Simulation summary

A C atom (in C4H12HfN2; bonded to 3 H and N; C-N 1.47 Å; one of 3 alike) of the adsorbed product of the step Hf(NMe2)3* → Hf(NMe2)2* + NMe2* (earlier: Hf(NMe2)4 dissociates at its bond to NMe2) on clean wurtzite ZnO(10-10) (coverage 0.75 × 10¹⁴ cm⁻²) was studied in PBEsol ΔSCF on r²SCAN+rVV10 geometries (remark: not checked against measurements; bonds had lengthened beforehand, which the equation doesn't show; the product may have lower forms), where its C 1s binding-energy shift relative to gas-phase Hf(NMe2)4 (C bonded to 3 H and N), averaged over 8 atoms of this kind equals -0.28 eV.

Within ωB97X-D3(BJ), WH(CH3)5 + SiH4 → WH2(CH3)4 + SiH3CH3 (gas-phase ligand exchange) is found to have a reacting W-C bond length in reactant 1 of 2.13 Å, a Mayer's bond order for the reacting tungsten-carbon bond in the first-listed reactant of 1.08, a Hirshfeld charge of W in the first reactant of 0.58 e, a second reactant's reacting Si–H bond length of 1.48 Å, a second-reactant Mayer bond order for the Si–H bond that undergoes reaction of 0.96 and a Hirshfeld partial charge on the Si atom of the second reactant of 0.29 e.

Within HSE06 on r²SCAN geometries, an H atom (neighbours Ga at 1.64 Å (which has 3 O), Ga at 1.80 Å (3 O); nearest O at 2.62 and 2.70 Å) at an O vacancy holding one H (charge 0; as H on metal; the missing O was bonded to 2 Ga and 1 Zn; nearest metals Ga at 1.7 Å, Ga at 1.9 Å, Zn at 2.3 Å, Zn at 3.0 Å and Zn at 3.3 Å) in amorphous GaZnO_x (Ga/Zn = 1/1) (remark: not checked against measurements; a learned potential made the glass; it may ionize in a larger cell; this form is never the stable one in HSE06) is found to have an isotropic ¹H HFCC of 53.9 MHz, a ¹H hyperfine interaction along the principal axis of weakest coupling of 41.6 MHz, a principal value of A(¹H) with the second-largest magnitude of 42.7 MHz and a strongest principal hyperfine coupling to the hydrogen-1 nucleus of 77.5 MHz.

The reaction GaCl2* → GaCl* + Cl* (decomposition of an adsorbed fragment; the group's Cl moves to a surface N atom that is two bonds from its site, and its Ga atom bonds to a surface Ga atom that is three or more bonds from its site) at two bonded surface atoms (Ga-H and N-GaCl2) on otherwise clean GaN(10-10) surface (1.32 nm² surface cell) was studied in r²SCAN+rVV10 (remark: the surface rearranged as it relaxed), where its Bader charge of the reacting N atom at the transition state equals -1.18 e and its Bader charge of the reacting Cl atom at the transition state equals -0.25 e.

Within r²SCAN+rVV10 on rescaled r²SCAN geometries, He migration by the interstitial mechanism in TiAl3 [I4/mmm] (remark: not checked against measurements) is found to have an E_m (3D diffusion, without ZPE) of 0.96 eV and a ZPE-corrected 3D migration barrier (ZPE from r2SCAN) of 0.90 eV.

a Ge vacancy with added 4 H near the interface of pseudomorphic Si0.5Ge0.5 on Si(001) (within Si0.5Ge0.5, 3.5 Å from interface no. 1) was studied in hybrid DFT (HSE06) (remark: one site in one model; a nearby site is lower; a lower state of another sort isn't counted; not checked against measurements), where its energy required to remove 4 H as free atoms, with the charge staying at 0 equals 10.92 eV and its energy released on binding 4 free H atoms, E_F = E_VBM of Si0.5Ge0.5 equals 10.92 eV.

A Zn atom (bonded to 4 O; 2.47 Å from the defect) at an O vacancy holding one H (charge -1; as H on metal; the missing O was bonded to 3 Ga; nearest metals Ga at 1.7 Å, Ga at 1.8 Å, Ga at 2.2 Å, Zn at 2.9 Å and Ga at 3.1 Å) in amorphous GaZnO_x (Ga/Zn = 2/1) was studied in DFT (r2SCAN) (remark: such values missed their lab check; a learned potential made the glass; metals trap two of the electrons), where its ⁶⁷Zn C_Q equals 28.3 MHz and its quadrupolar asymmetry parameter η_Q equals 0.80.

Within hybrid DFT (HSE06), an interfacial As-vacancy–2H complex at the Al2O3/GaAs(001) interface with As termination (d = 0.7 Å into GaAs, interface 1: upper As-term. GaAs(001)/Al2O3) (remark: one site in one model; one charge is only metastable; this method missed its lab check) is found to have a 0/-1 trap level above the GaAs valence band edge of -0.06 eV.

Within hybrid DFT (HSE06), carbon incorporated on the oxygen sublattice (C_O) in alpha-alumina [R-3c] (N↑ − N↓ equivalent to 0 μB at q = +4 and 1 μB at q = +3) (remark: it has rearranged away from the named sites; the same atoms are lower as another defect; an unsure charge correction) is found to have a configuration-coordinate difference ΔQ between the q = +4 and q = +3 equilibrium geometries of 1.91 amu^½ Å and a maximum ionic displacement between the +4 and +3 charge states of 0.27 Å.

Within hybrid DFT (HSE06), the aluminum-tantalum pair (Al_Hf–Ta_Hf) in monoclinic hafnium oxide [P2_1/c] (charge -1, spin 1/2, about C1 symmetry, nucleus: Ta with 7 O at 2.02 to 2.23 Å, part of the defect and with the most spin) (remark: transition-metal guests' couplings missed their lab check; much of the isotropic part may be the PAW potential's error; the PAW potential made test molecules' isotropic parts too large; the orbital term is left out, and may be large; the isotropic part lacks core polarization; in a test radical the isotropic part was over 25% off the all-electron value) is found to have an A(¹⁸¹Ta) principal component (smallest in magnitude) of -289 MHz, a tantalum-181 hyperfine A-tensor principal value of intermediate magnitude of -496 MHz and a ¹⁸¹Ta A-tensor principal component with the largest absolute value of -546 MHz.

Al(CH3)2Cp adsorbed on Al/Cu-terminated θ-CuAl2(101) was studied in rev-vdW-DF2, where its ZPE change on adsorption equals -0.01 eV, its Bader net charge Q_ads equals -0.20 e, its adsorption-induced work function change at a coverage of one adsorbate per 1.41 nm² equals -0.20 eV and its highest harmonic vibrational frequency of the adsorbate equals 3134 cm-1.

The O vacancy in indium gallium zinc oxide [R3m] (ordered crystal model, O site in a 1 Ga/3 In coordination shell, defect charge q = +2, N_def = 1×10^20 cm^-3, phonon-electron scattering omitted) was studied in PBEsol (partly with r²SCAN force constants) + T-matrix and Boltzmann transport (remark: the same calculation in r2SCAN missed its lab check on dopants that give free carriers; the defect's scattering is probably a little low; the real, disordered material conducts heat much less well; a lower structure may have been missed; this charge state may not be the stable one), where its c-axis lattice thermal conductivity κ_L at 300 K equals 14.4 W/m-K.

An In atom (bonded to 5 O; 2.66 Å from the defect) at an O vacancy (charge +2; the missing O was bonded to 4 In; nearest metals In at 2.0 Å, In at 2.6 Å, In at 2.6 Å, In at 2.7 Å and In at 3.6 Å) in amorphous multicomponent oxide with In, Ga and Zn cations in a mole ratio of 4:1:1 was studied in DFT (r2SCAN) (remark: not checked against measurements; a learned potential made the glass; includes a lasting rearrangement of the glass; without the cell's charged background, about 0.2 eV higher per unit of positive charge; with the core hole its sign may differ), where its initial-state In 1s core-level binding energy shift relative to the In average in the defect-free film equals 0.37 eV and its defect-induced initial-state shift in the In 1s binding energy of the same atom equals 0.17 eV.

the surface reaction NiCl2(ads) → NiCl(ads) + Cl(ads) on Al/Ni-terminated NiAl(110) with 22.4 Ni adatoms per nm² (surface cell area 0.94 nm²) was studied in RPBE//rev-vdW-DF2 (remark: the surface itself rearranges; the layer rearranges into a higher form than its reference, and a lower one may exist; an adsorbed state may be short-lived; the layer rearranges into a lower form than its reference; the saddle has no imaginary mode on a rigid slab; the program warned about an electronic state; the saddle is mainly another motion than the bond's breaking), where its reverse activation barrier from the separately adsorbed products equals 1.35 eV.

An O atom (neighbours Ga at 1.93 Å (which has 5 O), Ga at 1.96 Å (4 O), In at 2.10 Å (6 O), In at 2.28 Å (6 O); 3.58 Å from the defect) at an O vacancy (charge +2; the missing O was bonded to 3 Ga; nearest metals Ga at 1.6 Å, Ga at 2.4 Å, Ga at 3.1 Å, In at 3.3 Å and Ga at 3.6 Å) in amorphous InGaO_x (In/Ga = 1/5) was studied in HSE06 ΔSCF on r²SCAN geometries (remark: not checked against measurements; a learned potential made the glass; includes a lasting rearrangement of the glass; without the cell's charged background, about 0.2 eV higher per unit of positive charge), where its O 1s core-level shift (CLS) from the mean O binding energy in the pristine film equals 0.21 eV.

Within RPBE//rev-vdW-DF2, Al(C2H5)3* → Al(C2H5)2* + C2H5* on Cl-precovered (6.9 nm⁻²) Al/Sc-terminated Al3Sc(111) (surface cell area 1.16 nm²) (remark: the layer rearranges into a higher form than its reference, and a lower one may exist; any barrier to entering the layer is left out) is found to have a transition-state level on the energy profile, with the gas-phase reactant as zero of 1.84 eV.